[r²SCAN with HSE06 band edges] low-pressure Mg3BN3, N on the B site (N_B), in the growth regime where the defect forms most readily: formation energy with Fermi level at valence band top (charge +2) = 2.81 eV, formation energy with Fermi level at valence band top (charge +1) = 3.25 eV, formation energy with Fermi level at valence band top (charge 0) = 3.78 eV, formation energy with Fermi level at valence band top (charge -1) = 6.12 eV
[r²SCAN with HSE06 band edges] MoO3 [Pna21], Mo self-interstitial (Mo_i), in the growth regime where the defect forms most readily (remark: further charges may be stable): formation energy with Fermi level at valence band top (charge +6) = -11.98 eV
[r²SCAN with HSE06 band edges] YAl7N8 [Cm], Y vacancy defect (v_Y), in the growth regime where the defect forms most readily: formation energy with Fermi level at valence band top (charge +3) = 1.67 eV, formation energy with Fermi level at valence band top (charge +2) = 3.50 eV, formation energy with Fermi level at valence band top (charge 0) = 4.61 eV, formation energy with Fermi level at valence band top (charge -1) = 6.76 eV, formation energy with Fermi level at valence band top (charge -2) = 9.33 eV, formation energy with Fermi level at valence band top (charge -3) = 12.42 eV
[r²SCAN with HSE06 band edges] alpha-FeP4 [P21/c], As on P's site, site 4e at 0.07 0.72 0.86, in the growth that favours it most: formation energy with Fermi level at valence band top (charge 0) = 0.20 eV
[r²SCAN with HSE06 band edges] BaSr2O3 [Immm], Ba on Sr's site, in the growth that favours it most: formation energy with Fermi level at valence band top (charge 0) = 0.28 eV
[r²SCAN with HSE06 band edges] Ba3AlF9 [Pnma], F self-interstitial (F_i), in the growth regime where the defect forms most readily: formation energy with Fermi level at valence band top (charge +1) = 0.41 eV, formation energy with Fermi level at valence band top (charge 0) = 1.21 eV, formation energy with Fermi level at valence band top (charge -1) = 3.44 eV
[r²SCAN+rVV10 with HSE06 band edges] MgAl2Se4 [R-3m], Mg on the Al site (Mg_Al), in the growth regime where the defect forms most readily (remark: further charges may be stable): formation energy with Fermi level at valence band top (charge 0) = 0.25 eV, formation energy with Fermi level at valence band top (charge -1) = 0.84 eV
[r²SCAN with HSE06 band edges] Zn4SeS3 [R3m], Ni on Zn's site, site 3a at 0 0 0, in the growth that favours it most: formation energy with Fermi level at valence band top (charge +1) = 0.08 eV, formation energy with Fermi level at valence band top (charge 0) = 0.28 eV, formation energy with Fermi level at valence band top (charge -1) = 2.28 eV, formation energy with Fermi level at valence band top (charge -2) = 5.62 eV